Relaxed structures from a DFT study of these cases:
- an O vacancy with added H near the interface of Al2O3 on GaN(0001)
- an O vacancy near the interface of Al2O3 on GaN(0001)

They can include metastable forms and reference structures, such as a clean host or a free molecule. Learned potentials proposed many of the starting structures, and made any amorphous part.

A periodic cell (Al52Ga75H5N75O78, charge -1), relaxed in r2SCAN:
285
Lattice="11.4785 0 0 -0.4415 11.47 0 -0.3313 -0.3754 23.6772" pbc="T T T"
N 5.622 3.238 0.011
N 8.771 2.448 0.119
N 2.546 4.01 0.091
N 10.973 4.79 0.093
N 7.885 5.494 0.059
N 6.99 8.551 0.148
N 0.814 10.1 0.071
N 6.558 0.171 0.224
N 0.36 1.691 0.191
N 4.769 6.259 0.183
N 3.921 9.357 0.187
N 1.702 7.068 0.258
N 10.069 7.834 0.306
N 9.17 10.88 0.289
Ga 5.181 1.482 0.685
Ga 2.183 2.199 0.7
Ga 7.386 3.733 0.682
Ga 2.573 10.63 0.747
Ga 8.318 0.728 0.844
Ga 10.505 3.02 0.751
Ga 4.329 4.469 0.758
Ga 1.237 5.248 0.782
Ga 9.607 6.002 0.793
Ga 6.574 6.75 0.77
Ga 3.501 7.571 0.818
Ga 0.366 8.366 0.837
Ga 5.686 9.824 0.804
Ga 10.983 11.348 0.796
Ga 8.703 9.078 0.887
N 5.205 1.458 2.674
N 2.132 2.22 2.674
N 10.523 2.992 2.71
N 7.415 3.744 2.68
N 4.325 4.506 2.721
N 1.245 5.283 2.733
N 9.632 6.031 2.749
N 6.547 6.803 2.732
N 5.665 9.872 2.75
N 2.563 10.641 2.715
N 10.97 11.397 2.74
N 8.302 0.708 2.772
N 3.456 7.579 2.757
N 0.374 8.351 2.773
N 8.739 9.107 2.81
Ga 3.449 0.957 3.342
Ga 0.374 1.722 3.349
Ga 5.657 3.233 3.334
Ga 7.859 5.517 3.349
Ga 6.523 0.2 3.363
Ga 8.748 2.502 3.355
Ga 2.565 3.997 3.353
Ga 10.964 4.768 3.373
Ga 4.779 6.289 3.356
Ga 1.693 7.061 3.385
Ga 10.078 7.82 3.378
Ga 6.967 8.586 3.393
Ga 3.888 9.374 3.364
Ga 0.815 10.136 3.394
Ga 9.196 10.905 3.384
N 6.527 0.211 5.314
N 3.437 0.973 5.304
N 0.367 1.731 5.308
N 8.754 2.502 5.311
N 5.652 3.256 5.296
N 2.556 4.018 5.312
N 10.963 4.78 5.326
N 7.86 5.547 5.301
N 4.772 6.319 5.311
N 1.684 7.074 5.333
N 10.078 7.84 5.329
N 6.972 8.617 5.336
N 3.88 9.387 5.317
N 0.801 10.145 5.339
N 9.199 10.92 5.329
Ga 8.299 0.717 5.945
Ga 7.418 3.767 5.936
Ga 4.324 4.533 5.932
Ga 9.625 6.051 5.938
Ga 6.541 6.824 5.941
Ga 8.752 9.13 5.938
Ga -0.074 -0.042 5.972
Ga 5.197 1.481 5.95
Ga 2.121 2.244 5.974
Ga 10.521 2.996 5.958
Ga 1.245 5.294 5.976
Ga 3.45 7.599 5.95
Ga 0.365 8.357 5.965
Ga 5.642 9.899 5.954
Ga 2.565 10.666 5.966
N -0.066 -0.029 7.926
N 8.296 0.72 7.894
N 5.18 1.498 7.899
N 2.112 2.268 7.938
N 10.523 3 7.913
N 7.417 3.778 7.882
N 4.315 4.561 7.879
N 1.238 5.312 7.94
N 9.62 6.059 7.882
N 6.549 6.85 7.886
N 3.444 7.619 7.899
N 0.367 8.369 7.915
N 8.761 9.151 7.878
N 5.633 9.919 7.901
N 2.557 10.684 7.914
Ga 6.518 0.243 8.537
Ga 8.744 2.502 8.522
Ga 5.639 3.286 8.505
Ga 10.934 4.793 8.541
Ga 7.855 5.561 8.524
Ga 4.779 6.344 8.508
Ga 10.062 7.848 8.5
Ga 6.987 8.656 8.49
Ga 9.199 10.933 8.54
Ga 3.423 0.99 8.592
Ga 0.362 1.742 8.608
Ga 2.576 4.046 8.58
Ga 1.694 7.104 8.564
Ga 3.867 9.405 8.553
Ga 0.807 10.154 8.569
N 5.63 3.317 10.425
N 4.8 6.374 10.434
N 10.048 7.834 10.422
N 6.999 8.704 10.419
N 6.495 0.282 10.481
N 8.74 2.511 10.456
N 10.911 4.795 10.494
N 7.838 5.561 10.485
N 1.705 7.115 10.538
N 3.849 9.423 10.502
N 0.812 10.139 10.521
N 9.223 10.952 10.484
N 3.383 1.007 10.552
N 0.359 1.752 10.597
N 2.591 4.082 10.559
Ga 6.553 6.902 11.045
Ga 5.649 9.951 11.033
Ga 8.286 0.726 11.142
Ga 5.163 1.566 11.14
Ga 10.465 3.009 11.133
Ga 7.389 3.763 11.055
Ga 4.39 4.619 11.133
Ga 1.215 5.332 11.083
Ga 9.58 6.078 11.114
Ga 3.494 7.627 11.149
Ga 0.32 8.357 11.095
Ga 8.776 9.17 11.05
Ga -0.058 -0.061 11.199
Ga 2.121 2.319 11.247
Ga 2.542 10.686 11.219
H 8.33 0.702 12.675
O 6.791 7.313 12.816
O 4.87 1.909 12.899
O 7.302 3.437 12.883
O 0.823 5.332 12.896
O 3.935 7.46 12.933
O 0.003 8.183 12.914
O 9.051 9.122 12.902
O 5.443 9.912 12.858
O 4.723 4.761 12.98
O 9.462 6.274 13.013
O -0.231 11.048 13.019
O 1.781 2.688 13.091
O 10.337 3.063 13.063
O 2.609 10.868 13.122
Al 8.326 7.697 13.65
Al -0.228 6.601 13.733
Al 5.549 3.286 13.756
Al 0.394 3.796 13.814
Al 5.428 8.272 13.789
Al 10.624 9.562 13.833
Al 8.679 2.867 13.865
Al 4.248 10.757 13.893
Al 3.966 6.044 14.083
Al 1.605 -0.191 14.349
Al 2.674 2.527 14.638
O 8.592 1.288 14.729
O 7.082 8.577 14.841
O 10.981 5.114 14.866
H 0.757 7.314 14.873
O 4.341 9.322 14.944
O 5.429 0.417 15.004
O 5.294 6.819 14.966
O 4.095 3.489 15.056
O 9.57 7.393 15.123
O 0.629 9.71 15.051
O 0.361 0.879 15.204
O 6.566 2.901 15.23
O 8.83 3.893 15.247
O 9.466 10.264 15.184
O 2.89 0.869 15.275
Al 9.227 5.577 15.277
Al 10.098 0.536 15.381
O 1.213 3.311 15.453
Al 6.945 1.104 15.573
O 7.524 5.837 15.948
Al 8.002 9.631 15.935
Al 6.545 7.313 16.145
Al 0.807 8.345 16.199
Al 2.585 6.304 16.294
Al 7.347 4.065 16.392
Al 4.402 0.816 16.494
O 7.216 11.051 16.531
Al 0.012 4.903 16.581
Al 4.009 9.088 16.618
Al 0.548 1.944 16.728
O 2.531 8.133 16.703
Al 4.302 3.893 16.776
O 10.241 1.407 16.889
O 0.908 6.33 16.877
O 9.847 5.69 17.042
Al 9.581 7.479 17.127
O 8.004 8.281 17.102
O 6.089 1.376 17.192
O 5.305 7.99 17.325
O 10.879 8.688 17.323
O 3.766 2.319 17.363
O 5.876 4.385 17.443
O 3.895 10.695 17.393
O 3.229 5.127 17.505
O -0.032 3.496 17.617
O 8.458 3.734 17.841
Al 7.038 0.268 18.078
Al 9.461 2.354 18.113
O 1.413 1.397 18.202
O 8.416 1.05 18.792
Al 9.085 5.243 18.757
O 9.681 7.106 18.996
Al 10.369 9.285 18.982
O 1.94 9.994 18.975
Al 3.394 2.347 19.086
Al 5.118 7.59 19.052
O 5.811 10.642 19.198
O -0.598 10.972 19.236
Al 1.546 0.022 19.32
Al 5.905 4.585 19.255
O 8.727 10.018 19.328
Al 3.782 10.494 19.294
Al 0.317 3.335 19.437
Al 2.915 5.304 19.384
O 2.158 3.632 19.456
O 4.678 5.938 19.462
O 1.64 6.575 19.507
O 3.776 8.597 19.491
O 10.489 2.11 19.557
O 10.685 4.852 19.612
Al 9.841 0.381 19.674
O 3.398 0.686 19.697
O 7.547 5.154 19.747
Al 1.944 8.378 19.707
O 4.873 3.216 19.752
Al -0.194 6.616 19.833
Al 7.106 9.63 19.818
O 6.547 8.009 19.928
O 0.101 8.457 19.998
O 1.502 -0.187 21.253
O 3.048 5.139 21.336
O 3.885 10.557 21.308
O 9.33 0.566 21.415
O 6.748 2.029 21.403
O 0.541 3.509 21.359
O 1.98 8.59 21.539
O 3.45 2.296 21.635
Al 5.271 2.908 21.623
O 8.961 3.821 21.605
O 5.829 4.743 21.583
O 10.821 6.321 21.585
O 7.265 9.72 21.6
Al 3.173 0.461 21.683
Al 7.621 5.107 21.683
O 8.058 6.895 21.747
Al 10.622 4.498 21.849
O 4.86 7.616 21.78
O 10.078 9.25 21.775
Al 0.486 9.627 21.805
Al 8.377 2.09 21.904
Al 2.252 3.63 21.867
Al 6.655 8.039 21.873
Al 4.497 5.876 21.991
Al 3.643 8.95 21.995
Al 8.777 10.43 22.148
Al 9.664 7.517 22.155
H 0.029 1.29 22.847
H 6.258 -0.217 22.879
H 1.368 6.738 22.915
N 3.121 0.513 23.674

A periodic cell (Al52Ga75H5N75O78, charge -1), relaxed in r2SCAN:
285
Lattice="11.4785 0 0 -0.4415 11.47 0 -0.3313 -0.3754 23.6772" pbc="T T T"
N 5.622 3.245 0.004
N 8.766 2.456 0.113
N 2.539 4.019 0.076
N 10.968 4.794 0.111
N 7.884 5.5 0.054
N 6.99 8.556 0.15
N 0.811 10.102 0.063
N 6.555 0.175 0.226
N 0.356 1.697 0.193
N 4.766 6.265 0.189
N 3.921 9.363 0.184
N 1.699 7.071 0.258
N 10.066 7.838 0.301
N 9.17 10.891 0.282
Ga 5.178 1.489 0.679
Ga 2.178 2.208 0.695
Ga 7.381 3.741 0.68
Ga 2.569 10.636 0.738
Ga 8.316 0.734 0.842
Ga 10.498 3.019 0.759
Ga 4.325 4.469 0.752
Ga 1.238 5.251 0.789
Ga 9.598 6.009 0.8
Ga 6.574 6.755 0.771
Ga 3.497 7.578 0.818
Ga 0.363 8.37 0.835
Ga 5.684 9.827 0.808
Ga 10.982 11.35 0.796
Ga 8.703 9.087 0.884
N 5.198 1.452 2.671
N 2.123 2.216 2.673
N 10.514 2.986 2.716
N 7.409 3.739 2.682
N 4.316 4.498 2.719
N 1.237 5.276 2.739
N 6.541 6.797 2.734
N 2.553 10.635 2.709
N 10.963 11.391 2.741
N 8.297 0.703 2.773
N 9.624 6.025 2.754
N 3.446 7.572 2.758
N 0.365 8.343 2.773
N 8.733 9.102 2.809
N 5.659 9.865 2.753
Ga 3.441 0.95 3.338
Ga 5.651 3.226 3.331
Ga 6.517 0.194 3.361
Ga 0.365 1.714 3.353
Ga 8.74 2.496 3.364
Ga 2.557 3.99 3.357
Ga 10.954 4.761 3.38
Ga 7.851 5.51 3.357
Ga 4.772 6.282 3.353
Ga 1.683 7.054 3.389
Ga 10.069 7.813 3.383
Ga 6.962 8.579 3.396
Ga 3.879 9.368 3.362
Ga 0.807 10.127 3.394
Ga 9.189 10.898 3.387
N 6.518 0.195 5.312
N 3.425 0.953 5.301
N 0.351 1.714 5.313
N 8.744 2.486 5.322
N 5.644 3.239 5.295
N 2.542 3.999 5.318
N 10.948 4.763 5.335
N 7.849 5.529 5.311
N 4.76 6.302 5.309
N 1.667 7.055 5.34
N 10.063 7.82 5.335
N 6.962 8.599 5.34
N 3.866 9.369 5.314
N 0.786 10.123 5.34
N 9.186 10.899 5.334
Ga 8.289 0.698 5.949
Ga 5.187 1.463 5.945
Ga 7.407 3.75 5.949
Ga 4.315 4.514 5.928
Ga 6.528 6.806 5.947
Ga 3.436 7.58 5.946
Ga 5.63 9.883 5.949
Ga 11.391 -0.063 5.976
Ga 2.107 2.22 5.972
Ga 10.511 2.981 5.976
Ga 1.227 5.273 5.986
Ga 9.612 6.032 5.954
Ga 0.346 8.336 5.974
Ga 8.741 9.109 5.95
Ga 2.549 10.644 5.965
N -0.083 -0.064 7.929
N 8.285 0.693 7.899
N 5.168 1.469 7.892
N 2.094 2.226 7.934
N 10.513 2.979 7.939
N 7.405 3.754 7.898
N 4.305 4.53 7.873
N 9.6 6.028 7.902
N 6.529 6.825 7.893
N 3.424 7.588 7.894
N 0.337 8.334 7.927
N 8.747 9.117 7.893
N 5.615 9.896 7.894
N 2.532 10.646 7.913
N 1.213 5.277 7.957
Ga 6.506 0.215 8.537
Ga 8.732 2.472 8.537
Ga 5.625 3.254 8.508
Ga 7.835 5.541 8.55
Ga 4.756 6.314 8.505
Ga 10.038 7.808 8.537
Ga 6.964 8.634 8.493
Ga 3.851 9.372 8.546
Ga 3.414 0.95 8.577
Ga 0.344 1.7 8.62
Ga 2.567 4.004 8.558
Ga 10.905 4.773 8.587
Ga 1.674 7.076 8.56
Ga 0.782 10.116 8.581
Ga 9.185 10.903 8.551
N 5.616 3.274 10.432
N 4.758 6.335 10.432
N 6.966 8.685 10.417
N 6.483 0.252 10.477
N 3.382 0.948 10.53
N 8.735 2.476 10.473
N 2.591 4.014 10.524
N 7.801 5.546 10.511
N 1.677 7.068 10.532
N 10.01 7.78 10.471
N 3.828 9.377 10.489
N 0.779 10.073 10.535
N 9.203 10.916 10.492
N 0.338 1.683 10.611
N 10.879 4.782 10.572
Ga 1.229 5.269 11.033
Ga 6.498 6.889 11.049
Ga 5.614 9.932 11.05
Ga 5.149 1.52 11.136
Ga 7.379 3.733 11.053
Ga 4.375 4.575 11.127
Ga 3.46 7.59 11.14
Ga 0.287 8.29 11.122
Ga 8.742 9.142 11.052
Ga 8.268 0.689 11.162
Ga 2.116 2.246 11.207
Ga 10.465 2.963 11.151
Ga 2.517 10.632 11.201
Ga -0.088 -0.141 11.256
Ga 9.514 6.056 11.256
H 8.303 0.62 12.693
O 6.579 7.422 12.798
O 4.857 1.835 12.917
O 7.315 3.365 12.866
O 1.137 5.195 12.893
O -0.004 7.964 12.948
O 9.006 9.042 12.893
O 5.308 9.98 12.86
O 1.828 2.551 13.042
O 4.759 4.728 12.974
O 3.801 7.435 12.953
O 10.395 3.06 13.081
O 9.026 6.166 13.13
O -0.299 10.849 13.059
O 2.529 10.842 13.081
Al 8.128 7.716 13.633
Al 5.59 3.234 13.749
Al 0.503 3.702 13.8
Al 5.261 8.357 13.793
Al 8.71 2.905 13.892
Al 0.547 6.564 13.856
Al 4.158 10.91 13.918
Al 10.526 9.331 13.953
Al 3.984 6 14.069
Al 1.112 11.146 14.321
Al 2.767 2.389 14.56
O 8.65 1.322 14.737
O -0.327 5.238 14.799
H 1.416 7.431 14.841
O 7.007 8.645 14.84
Al 9.301 5.738 14.936
O 4.228 9.419 14.947
O 5.515 0.458 15.026
O 4.16 3.395 15.025
O 5.198 6.902 14.994
O 9.665 7.595 15.11
O 0.598 9.587 15.081
O 3 0.729 15.209
O 0.418 0.794 15.222
O 6.685 2.951 15.21
O 8.958 4.022 15.185
O 9.432 10.276 15.205
Al 10.143 0.531 15.376
O 1.314 3.182 15.37
Al 7.012 1.156 15.603
O 7.553 5.948 15.739
Al 7.963 9.67 15.938
Al 6.524 7.356 16.118
Al 7.447 4.202 16.295
Al 2.606 6.323 16.293
Al 0.859 8.354 16.335
Al 4.465 0.831 16.503
Al -0.099 5.045 16.6
Al 4.026 9.137 16.635
O 7.233 11.102 16.567
Al 0.603 1.987 16.688
Al 4.317 3.91 16.729
O 10.285 1.495 16.842
O 0.871 6.457 16.821
O 2.591 8.133 16.801
O 9.798 5.794 16.972
Al 9.581 7.569 17.043
O 7.98 8.311 17.09
O 6.118 1.442 17.21
O 3.776 2.333 17.33
O 5.909 4.473 17.349
O 5.325 8.048 17.331
O -0.582 8.744 17.372
O 3.939 10.732 17.425
O 0.071 3.59 17.541
O 3.214 5.125 17.489
O 8.492 3.805 17.779
Al 7.043 0.32 18.103
Al 9.458 2.399 18.072
O 1.443 1.424 18.184
Al 9.086 5.326 18.713
O 8.439 1.105 18.78
Al 3.377 2.364 19.046
O 9.687 7.177 18.989
Al 5.13 7.625 19.049
Al 10.348 9.291 19.021
O 1.953 10.014 18.964
Al 5.914 4.614 19.174
O 5.822 10.699 19.23
O -0.595 10.995 19.24
Al 1.551 0.042 19.306
O 8.72 10.066 19.342
Al 3.8 10.529 19.314
Al 0.324 3.408 19.388
Al 2.932 5.326 19.376
O 4.691 5.965 19.419
O 10.513 2.17 19.498
O 2.166 3.658 19.459
O 10.699 4.916 19.515
O 1.646 6.602 19.479
O 3.797 8.632 19.522
Al 9.861 0.433 19.661
O 3.403 0.713 19.698
O 4.875 3.255 19.702
O 7.547 5.179 19.712
Al 1.964 8.401 19.71
Al -0.194 6.651 19.825
Al 7.106 9.668 19.832
O 6.554 8.044 19.932
O 0.118 8.49 20.03
O 1.509 -0.176 21.247
O 0.533 3.568 21.333
O 3.057 5.17 21.323
O 3.89 10.584 21.317
O 9.346 0.603 21.404
O 6.753 2.062 21.378
O 1.996 8.601 21.541
O 3.46 2.326 21.625
Al 5.272 2.937 21.591
O 8.968 3.844 21.59
O 5.828 4.762 21.582
O 10.808 6.321 21.571
O 7.264 9.745 21.613
Al 3.173 0.487 21.68
Al 7.617 5.122 21.66
O 8.054 6.906 21.739
Al 2.25 3.656 21.841
O 4.87 7.626 21.783
O 10.067 9.26 21.768
Al 0.49 9.63 21.788
Al 8.376 2.114 21.899
Al 10.62 4.513 21.887
Al 6.659 8.057 21.874
Al 4.503 5.891 22.002
Al 3.656 8.966 21.989
Al 8.782 10.457 22.137
Al 9.658 7.527 22.151
H 0.019 1.292 22.848
H 6.255 -0.219 22.881
H 1.367 6.738 22.915
N 3.117 0.524 23.67

A periodic cell (Al52Ga75H5N75O78, net moment 1 μB), relaxed in r2SCAN:
285
Lattice="11.4785 0 0 -0.4415 11.47 0 -0.3313 -0.3754 23.6772" pbc="T T T"
N 3.454 0.891 0.003
N 5.625 3.24 0.004
N 8.771 2.449 0.111
N 2.546 4.012 0.125
N 10.978 4.795 0.109
N 7.889 5.496 0.051
N 6.996 8.555 0.147
N 0.818 10.109 0.079
N 6.561 0.173 0.225
N 0.365 1.695 0.197
N 4.777 6.261 0.16
N 3.926 9.364 0.189
N 1.708 7.071 0.258
N 10.078 7.837 0.298
N 9.177 10.882 0.292
Ga 5.185 1.484 0.687
Ga 2.186 2.195 0.718
Ga 7.389 3.734 0.677
Ga 8.323 0.729 0.844
Ga 10.505 3.019 0.753
Ga 4.341 4.475 0.76
Ga 1.24 5.257 0.802
Ga 9.608 6.009 0.795
Ga 6.577 6.753 0.764
Ga 3.511 7.572 0.811
Ga 0.373 8.37 0.838
Ga 5.692 9.826 0.808
Ga 2.578 10.634 0.755
Ga 10.985 11.353 0.806
Ga 8.71 9.079 0.887
N 5.212 1.456 2.677
N 2.14 2.217 2.687
N 10.53 2.99 2.712
N 7.422 3.742 2.678
N 4.336 4.505 2.723
N 1.252 5.284 2.746
N 9.639 6.031 2.749
N 6.553 6.801 2.728
N 2.571 10.639 2.721
N 10.977 11.396 2.747
N 8.309 0.705 2.773
N 3.466 7.576 2.753
N 0.382 8.35 2.775
N 8.747 9.103 2.81
N 5.673 9.869 2.752
Ga 3.459 0.953 3.348
Ga 5.666 3.231 3.333
Ga 7.865 5.516 3.346
Ga 6.531 0.196 3.362
Ga 0.38 1.719 3.354
Ga 8.755 2.499 3.353
Ga 2.575 3.996 3.355
Ga 10.969 4.767 3.374
Ga 4.787 6.288 3.356
Ga 1.702 7.063 3.387
Ga 10.087 7.819 3.379
Ga 6.976 8.583 3.391
Ga 3.897 9.37 3.365
Ga 0.824 10.134 3.398
Ga 9.203 10.901 3.384
N 6.536 0.199 5.316
N 3.449 0.964 5.311
N 0.38 1.725 5.313
N 8.766 2.493 5.311
N 5.662 3.247 5.3
N 2.568 4.013 5.316
N 10.974 4.776 5.328
N 7.871 5.542 5.3
N 4.781 6.312 5.314
N 1.694 7.07 5.337
N 10.089 7.835 5.331
N 6.981 8.61 5.336
N 3.89 9.379 5.322
N 0.814 10.139 5.345
N 9.21 10.91 5.332
Ga 8.308 0.706 5.936
Ga 5.21 1.469 5.948
Ga 7.431 3.761 5.926
Ga 4.335 4.526 5.931
Ga 9.637 6.046 5.936
Ga 6.551 6.818 5.936
Ga 8.761 9.121 5.937
Ga -0.062 -0.049 5.97
Ga 2.135 2.238 5.971
Ga 10.535 2.992 5.952
Ga 1.257 5.29 5.973
Ga 3.459 7.593 5.952
Ga 0.376 8.351 5.965
Ga 5.652 9.888 5.957
Ga 2.578 10.657 5.972
N -0.051 -0.038 7.929
N 8.306 0.703 7.888
N 5.197 1.474 7.902
N 2.133 2.26 7.939
N 10.544 2.994 7.909
N 7.438 3.767 7.874
N 4.331 4.547 7.886
N 1.253 5.306 7.944
N 9.636 6.051 7.885
N 6.56 6.838 7.883
N 3.453 7.607 7.905
N 0.38 8.36 7.918
N 8.769 9.135 7.881
N 5.641 9.898 7.912
N 2.572 10.671 7.928
Ga 6.535 0.217 8.538
Ga 8.766 2.484 8.492
Ga 5.661 3.264 8.479
Ga 10.952 4.787 8.538
Ga 7.869 5.554 8.507
Ga 4.791 6.337 8.499
Ga 10.079 7.84 8.498
Ga 6.997 8.637 8.495
Ga 9.211 10.919 8.525
Ga 3.437 0.98 8.591
Ga 0.384 1.735 8.595
Ga 2.586 4.039 8.576
Ga 1.704 7.097 8.569
Ga 3.875 9.384 8.569
Ga 0.819 10.141 8.568
N 8.775 2.482 10.427
N 5.67 3.279 10.403
N 4.811 6.36 10.431
N 10.067 7.828 10.426
N 7.008 8.67 10.434
N 6.518 0.238 10.493
N 10.933 4.789 10.501
N 7.852 5.549 10.473
N 3.849 9.385 10.532
N 0.822 10.129 10.527
N 9.233 10.934 10.47
N 3.396 1.001 10.564
N 0.39 1.749 10.592
N 2.607 4.081 10.572
N 1.708 7.11 10.551
Ga 7.439 3.741 10.986
Ga 8.785 9.155 11.038
Ga 8.31 0.706 11.13
Ga 5.188 1.528 11.117
Ga 10.492 2.998 11.097
Ga 4.427 4.588 11.061
Ga 1.227 5.337 11.106
Ga 9.592 6.072 11.099
Ga 6.561 6.874 11.055
Ga 0.33 8.352 11.114
Ga 5.654 9.909 11.051
Ga -0.052 -0.061 11.162
Ga 3.493 7.577 11.183
Ga 2.55 10.676 11.218
Ga 2.138 2.323 11.262
H 8.4 0.714 12.666
O 7.43 3.39 12.833
O 4.983 1.862 12.894
O 4.897 4.67 12.895
O 0.836 5.397 12.934
O 6.727 7.24 12.854
O 9.009 9.112 12.898
O 5.381 9.805 12.872
O 10.383 3.057 13.039
O 9.439 6.283 12.985
O 3.88 7.251 12.989
O -0.005 8.214 12.955
O -0.261 11.093 12.99
O 1.802 2.768 13.124
O 2.599 10.902 13.13
Al 5.777 3.24 13.575
Al 8.28 7.68 13.645
Al 8.778 2.829 13.836
Al 0.375 3.845 13.796
Al -0.297 6.64 13.766
Al 5.336 8.172 13.825
Al 10.588 9.611 13.799
Al 4.225 10.695 13.899
Al 4.095 5.769 14.072
Al 1.584 -0.065 14.286
Al 2.636 2.708 14.714
O 8.559 1.298 14.752
O 10.923 5.127 14.844
O 6.999 8.526 14.86
O 5.4 0.364 15.006
H 0.671 7.35 15.032
O 4.256 9.255 14.954
O 0.626 9.848 15.02
O 3.841 4.02 15.052
O 5.175 6.717 15.071
O 9.54 7.376 15.096
O 0.299 0.947 15.157
O 2.871 1.024 15.247
O 6.399 2.933 15.229
O 8.784 3.856 15.226
O 9.425 10.24 15.165
Al 9.177 5.558 15.27
Al 10.053 0.503 15.404
O 1.122 3.395 15.494
Al 6.906 1.089 15.567
O 7.475 5.806 15.885
Al 7.955 9.597 15.932
Al 6.512 7.274 16.18
Al 0.775 8.563 16.178
Al 7.32 4.045 16.396
Al 4.386 0.842 16.472
Al -0.033 4.79 16.544
Al 2.472 6.389 16.522
O 7.199 11.04 16.527
Al 0.5 1.886 16.737
Al 3.981 9.102 16.654
Al 4.338 4.027 16.785
O 2.445 8.181 16.759
O 10.232 1.264 16.953
O 9.794 5.669 17.016
O 0.855 6.154 17.016
Al 9.594 7.467 17.111
O 7.99 8.237 17.087
O 6.081 1.381 17.179
O 3.784 2.421 17.247
O 5.27 7.991 17.34
O 10.858 8.727 17.296
O 3.86 10.726 17.374
O 5.9 4.44 17.482
O -0.189 3.395 17.607
O 3.31 5.249 17.559
O 8.445 3.709 17.826
Al 7.052 0.295 18.082
O 1.48 1.374 18.136
Al 9.516 2.369 18.108
Al 9.076 5.238 18.735
O 8.417 1.084 18.804
Al 3.337 2.363 18.983
O 9.699 7.125 18.963
Al 10.353 9.284 18.988
O 1.94 10.014 18.974
Al 5.114 7.607 19.083
O 5.801 10.665 19.185
O -0.597 10.974 19.232
Al 1.544 0.033 19.321
Al 5.903 4.597 19.314
O 8.714 10.031 19.31
Al 3.779 10.529 19.301
O 2.113 3.66 19.354
Al 2.924 5.306 19.442
Al 0.289 3.372 19.456
O 4.686 5.964 19.541
O 1.672 6.597 19.535
O 3.773 8.628 19.479
O 10.518 2.096 19.585
O 10.687 4.867 19.565
Al 9.838 0.386 19.67
O 3.399 0.725 19.672
O 4.81 3.237 19.719
O 7.564 5.16 19.747
Al 1.943 8.402 19.721
Al -0.18 6.618 19.804
Al 7.097 9.658 19.825
O 6.555 8.032 19.926
O 0.105 8.456 19.972
O 1.502 -0.163 21.249
O 3.048 5.112 21.345
O 3.876 10.582 21.298
O 9.323 0.567 21.412
O 6.744 2.053 21.375
O 0.557 3.552 21.356
O 5.838 4.733 21.549
O 1.978 8.622 21.544
Al 5.253 2.903 21.61
O 8.978 3.826 21.604
O 10.819 6.319 21.563
O 7.266 9.736 21.603
Al 3.167 0.483 21.691
O 3.437 2.306 21.653
Al 7.637 5.112 21.683
O 8.063 6.905 21.742
O 4.86 7.638 21.774
O 10.086 9.259 21.762
Al 0.488 9.654 21.822
Al 8.373 2.095 21.893
Al 2.249 3.628 21.926
Al 10.628 4.51 21.883
Al 6.662 8.052 21.877
Al 4.508 5.885 21.96
Al 3.645 8.974 22.002
Al 9.673 7.522 22.146
Al 8.782 10.437 22.153
H 6.263 -0.216 22.88
H 0.035 1.288 22.853
H 1.367 6.733 22.915
